Simulation summary

RPBE gives Pb at the fcc Au Σ5 (310)[001] symmetric tilt GB (solute concentration at the boundary of 1 atom/0.54 nm²) (remark: the same calculation in r2SCAN missed its lab check) a segregation energy at the most stable site, relative to a substitutional site in bulk Au (negative = favorable segregation) of -0.85 eV.